Compound & Space group & Method & V/N [Å³/atom] \\
\hline
Au$_{2}$Ca$_{3}$As & P$\bar{3}$m1 & DFT-r2SCAN & 23.6 \\